| formula | symmetry | system | method | remark | result |
|---|---|---|---|---|---|
| TaMn<sub>2</sub>Se<sub>6</sub> | C2/m, No. 12 | - | r2SCAN with spin–orbit coupling | - | magnetic anisotropy constant 0.14 MJ/m³; magnetic anisotropy energy 0.085 meV per magnetic atom; magnetic anisotropy field 0.85 T; magnetic hardness parameter 1.03 |
| rhombohedral perovskite LAO | - | Al monovacancy complexed with an O monovacancy | PBE0 | a level of v_Al–v_O may be missing | transition level above valence band (-1/-2) 4.68 eV; transition level above valence band (-2/-3) 5.10 eV |